Simulation summary

crystal  system  method  remark  base-10 logarithm of the uptake rate on Ru(0001) relative to Si3N4 at 150 °C  base-10 logarithm of the uptake rate on Ru(0001) relative to Si3N4 at 250 °C  base-10 logarithm of the uptake rate on Ru(0001) relative to Si3N4 at 350 °C
bare Ru(0001) versus amorphous Si3N4 with 4.3 NH2 and 4.3 NH per nm²  initial uptake of tricarbonyl(2,3-dimethylbutadiene)ruthenium after the inhibitor butanal (100 Pa; a layer with a one-molecule gap in each cell wherever it stays), partial pressure of the precursor: 10 Pa  transition-state theory on r²SCAN+rVV10 (no better than guessing on published processes)  this method missed its lab check on sticking probabilities; first steps on ideal surfaces, not a film's selectivity; one patch of a glass that a learned potential made; the slab has a lower form; this approach missed its lab check on selectivity; uptake on Ru(0001) may be too high  17.0  14.6  12.9